Computed values

crystal & space group & case & method & remark & result & measured \\
\hline
Co16C & Im-3m & - & r2SCAN & - & net magnetization 1.65 μB per atom & - \\
AuCu3-type PrSn$_{3}$ & - & - & PBE & - & formation energy per atom -0.50 eV per atom & formation enthalpy = -55.94 kcal/mol (AuCu3 type, 298 K, DTA) \\
FeOCl-type ZrNI & - & start: r²SCAN & G0W0 from r2SCAN & - & lowest direct QP gap from one-shot GW starting from r2SCAN 2.79 eV; smallest vertical gap minus band gap by single-shot GW on r2SCAN orbitals 0.00 eV & - \\
CaAu$_{2}$Al$_{2}$ & P4/nmm, No. 129 & - & r2SCAN & - & theoretical density 8.06 g cm⁻³; crystal binding energy relative to isolated atoms 3.91 eV per atom; N(E$_{F}$) 0.39 per eV per atom & - \\
FeCrO$_{3}$ & C2/m, No. 12 & - & r2SCAN & - & largest site-resolved magnetic moment 3.53 Bohr magnetons; volume magnetization μ$_{0M}$ 0.00 T; energy change from FM to the most stable non-FM ordering -228 meV per magnetic atom & - \\
ScMgH$_{4}$ & P4/mmm, No. 123 & - & r2SCAN & - & net magnetization 0.00 μB per atom & - \\
ThSbF & P4/nmm, No. 129 & - & r2SCAN & - & mean atomic volume 22.6 Å^3/atom & - \\
GdMnB$_{2}$ & Pnma, No. 62 & - & r2SCAN & - & formation energy per atom -0.43 eV per atom & - \\
tavorite-type LiV(PO$_{4}$)F & - & - & r2SCAN+U & - & mean atomic volume 10.9 Å^3/atom & - \\
LaNi2Zn & R-3m & - & r2SCAN & - & formation energy per atom -0.31 eV per atom & - \\
LiYb$_{2}$Cl$_{5}$ & C2/c, No. 15 & - & HSE06 & - & calculated E$_{g}$ (direct) 3.79 eV & - \\
Ba6Ru3Rh7In2 & P-3m1 & - & the learned potential PET-MAD, at its own relaxed structure and not DFT's & - & equilibrium volume predicted by a machine-learned interatomic potential 21.40 Å^3/atom; MLIP formation energy (MLIP-relaxed structures) -0.071 eV per atom; formation energy with respect to competing phases, with relaxations and energies from the same ML interatomic potential 262 meV per atom & - \\
BaMg$_{3}$Se$_{4}$ & I-42m, No. 121 & - & HSEsol & - & mean atomic volume 26.5 Å^3/atom & - \\
Ba$_{2}$NiTcO$_{6}$ & Fm-3m, No. 225 & - & r2SCAN+U & - & formation energy per atom -2.31 eV per atom & - \\
CsInSn2Te6 & P1 & - & HSEsol & - & calculated E$_{g}$ (direct) 1.39 eV; theoretical density 5.17 g cm⁻³; signed distance to the hull of all other phases (positive above) 55 meV per atom & - \\
Na$_{2}$SrHgP$_{2}$ & Pmc2$_{1}$, No. 26 & - & r2SCAN+rVV10 & - & calculated energy gap 0.36 eV & - \\
PbLu2TiO6 & P21/m & - & r2SCAN & - & theoretical density 7.97 g cm⁻³; signed distance to the hull of all other phases (positive above) 67 meV per atom; crystal binding energy relative to isolated atoms 6.46 eV per atom & - \\
HoMnC$_{2}$ & Amm2, No. 38 & - & r2SCAN & 4f moments left out & net magnetization 0.62 μB per atom & - \\
Co$_{2}$Be$_{7}$Si$_{2}$ & Pm, No. 6 & - & r2SCAN & - & mean atomic volume 8.7 Å^3/atom & - \\
Ir$_{2}$TeI$_{4}$ & P-1, No. 2 & - & HSE06 & - & calculated energy gap 1.86 eV & - \\
V3TeBr7 & P1 & - & r2SCAN+U+rVV10 fit to orders & - & spin-wave bandwidth (total-energy mapping method) 78 meV; paramagnetic Curie temperature θ$_{p}$ by total-energy mapping of magnetic orders 172 K & - \\
C$_{3}$H$_{3}$S$_{2}$I & P-1, No. 2 & - & HSE06+D3 & - & calculated E$_{g}$ (direct) 2.20 eV; theoretical density 2.55 g cm⁻³ & - \\
CaTiN$_{2}$ & P2$_{1}$/c, No. 14 & - & PBE & - & theoretical density 3.24 g cm⁻³; crystal binding energy relative to isolated atoms 5.74 eV per atom & - \\
KAuTe & Pmma, No. 51 & - & r2SCAN & - & theoretical density 5.90 g cm⁻³; signed distance to the hull of all other phases (positive above) -50 meV per atom & - \\
NpGa$_{2}$ & P6/mmm, No. 191 & - & r2SCAN & - & mean atomic volume 21.8 Å^3/atom & - \\
CoMnPdF6 & P312 & element: Pd & PBEsol+U+V (U and V by linear response) & - & highest PBEsol+U+V on-site magnetic moment 4.21 Bohr magnetons & - \\
VOBr$_{2}$ & Imm2, No. 44 & double counting: following, kelvin: 600 & PBEsol+DMFT at 600 K with no U on the anions & - & relative DMFT spectral weight of the magnetic ions at the poorer gap edge (taken as 0 for no gap or a gap set by a wide band) 73 % & - \\
Mn$_{2}$CuBe & P4/nmm, No. 129 & - & r2SCAN+rVV10 & - & formation energy per atom -0.03 eV per atom & - \\
RhAsS & Pmn21 & - & QSGW & - & calculated energy gap 0.57 eV & RhAsS (phase not stated): band gap = 1.2 eV \\
Tl$_{2}$CdF$_{4}$ & Pbam, No. 55 & - & r2SCAN & - & formation energy per atom -2.14 eV per atom & - \\
Ba(IO3)2 & Pa-3 & - & HSEsol & - & net magnetization 0.00 μB per atom & - \\
Hf$_{3}$As$_{2}$ & Pnma, No. 62 & - & r2SCAN & - & formation energy per atom -1.02 eV per atom & - \\